When Sr2CeO4(100) surface in #55 (6.1 Å thick layer) is calculated with r²SCAN+D3(BJ), the valence band maximum below the vacuum level is 4.79 eV.
When Hg3SeTe2(100) surface in #119 (6.8 Å thick layer) is calculated with GGA-PBEsol, the valence band maximum below the vacuum level is 4.96 eV.
When Mg2Si3O8(110) surface in #12 (9.4 Å thick layer) is calculated with r²SCAN, the valence band maximum below the vacuum level is 7.64 eV.
When the (100) surface of Cs4RuO4 in I4/m (4.3 Å film) is calculated with HSE (remark: not the ground state), the valence band maximum below the vacuum level is 2.50 eV.
When Na2ThAs2(10-11) surface in #164 (6.9 Å thick layer) is calculated with GGA-PBEsol, the valence band maximum below the vacuum level is 3.02 eV.
We ran HSE on a (10-11) film of Na2Li2PbSb2 (about 8 Å thick (on the ordered crystal's own axes)) and found that its valence band maximum below the vacuum level is 3.89 eV.
We ran rev-vdW-DF2 on PbSnSe2(100) surface in #129 (4.4 Å thick layer) and found that its valence band maximum below the vacuum level is 4.75 eV.
When a 2D form of PdGeSe4 is calculated with GGA-PBEsol, the valence band maximum below the vacuum level is 5.49 eV.